DFT results

monoclinic V₃O₇ (trivanadium heptoxide) [P2₁, #4] by r²SCAN+U shifted to the HSE06 gap → calculated absorption onset energy minus bandgap 0.10 eV, direct absorption edge (α = 10 μm⁻¹) 2.36 eV, absorption coefficient at 589 nm from direct transitions 4.2 per μm, ideal solar conversion efficiency of a 0.5 micron thick PV cell without phonon-assisted absorption 21.2 %
rhombohedral BiSr₂I [R-3m, #166] by r²SCAN+rVV10 shifted to the HSE06 gap → calculated absorption onset energy minus bandgap 0.12 eV, direct absorption edge (α = 10 μm⁻¹) 2.06 eV, absorption coefficient at 589 nm from direct transitions 11 per μm, ideal solar conversion efficiency of a 0.5 micron thick PV cell without phonon-assisted absorption 27.8 %
monoclinic TiIn₂CsBr₆ [Cm, #8] by r²SCAN+U+rVV10 shifted to the HSE06 gap → calculated absorption onset energy minus bandgap 0.12 eV, direct absorption edge (α = 10 μm⁻¹) 2.09 eV, absorption coefficient at 589 nm from direct transitions 10 per μm, ideal solar conversion efficiency of a 0.5 micron thick PV cell without phonon-assisted absorption 29.2 %
monoclinic Tm₂LaTl₃Te₆ [C2/m, #12] by r²SCAN+rVV10 shifted to the HSE06 gap (remark: 4f levels left out) → calculated absorption onset energy minus bandgap 1.25 eV, direct absorption edge (α = 10 μm⁻¹) 2.86 eV, absorption coefficient at 589 nm from direct transitions 0.062 per μm, ideal solar conversion efficiency of a 0.5 micron thick PV cell without phonon-assisted absorption 6.3 %
triclinic Cu₂CoMn₃P₆O₂₄ [P1, #1] by r²SCAN+U shifted to the HSE06 gap → calculated absorption onset energy minus bandgap 0.06 eV, direct absorption edge (α = 10 μm⁻¹) 2.42 eV, absorption coefficient at 589 nm from direct transitions 0.00 per μm, ideal solar conversion efficiency of a 0.5 micron thick PV cell without phonon-assisted absorption 17.6 %
monoclinic HfCoNaS₃ [P2₁/m, #11] by r²SCAN shifted to the HSE06 gap → calculated absorption onset energy minus bandgap 0.19 eV, direct absorption edge (α = 10 μm⁻¹) 1.29 eV, absorption coefficient at 589 nm from direct transitions 12 per μm, ideal solar conversion efficiency of a 0.5 micron thick PV cell without phonon-assisted absorption 26.7 %
Li2SrPuO6 [R-3] by r²SCAN shifted to the HSE06 gap → calculated absorption onset energy minus bandgap 0.02 eV, direct absorption edge (α = 10 μm⁻¹) 3.69 eV, absorption coefficient at 589 nm from direct transitions 0.00 per μm, ideal solar conversion efficiency of a 0.5 micron thick PV cell without phonon-assisted absorption 10.6 %
double perovskite MoLa₂LiO₆ by r²SCAN+U shifted to the HSE06 gap → calculated absorption onset energy minus bandgap 0.12 eV, direct absorption edge (α = 10 μm⁻¹) 3.83 eV, absorption coefficient at 589 nm from direct transitions 5.5 per μm, ideal solar conversion efficiency of a 0.5 micron thick PV cell without phonon-assisted absorption 14.4 %
triclinic Mo₅Li₁₂O₁₇ [P-1, #2] by r²SCAN+U shifted to the HSE06 gap → calculated absorption onset energy minus bandgap 0.23 eV, direct absorption edge (α = 10 μm⁻¹) 3.92 eV, absorption coefficient at 589 nm from direct transitions 5.1 per μm, ideal solar conversion efficiency of a 0.5 micron thick PV cell without phonon-assisted absorption 23.8 %
tetragonal FeYO₄ [I4₁/amd, #141] by r²SCAN+U shifted to the HSE06 gap → calculated absorption onset energy minus bandgap 0.44 eV, direct absorption edge (α = 10 μm⁻¹) 2.10 eV, absorption coefficient at 589 nm from direct transitions 11 per μm, ideal solar conversion efficiency of a 0.5 micron thick PV cell without phonon-assisted absorption 16.7 %
orthorhombic AuNa₃O₂ [Ibam, #72] by r²SCAN shifted to the HSE06 gap → calculated absorption onset energy minus bandgap 0.60 eV, direct absorption edge (α = 10 μm⁻¹) 4.10 eV, absorption coefficient at 589 nm from direct transitions 0.00 per μm, ideal solar conversion efficiency of a 0.5 micron thick PV cell without phonon-assisted absorption 5.3 %
triclinic C₁₆H₁₄FeN₆S₄ [P-1, #2] by r²SCAN+rVV10 shifted to the HSE06 gap → calculated absorption onset energy minus bandgap 1.13 eV, direct absorption edge (α = 10 μm⁻¹) 4.63 eV, absorption coefficient at 589 nm from direct transitions 0.00 per μm, ideal solar conversion efficiency of a 0.5 micron thick PV cell without phonon-assisted absorption 5.5 %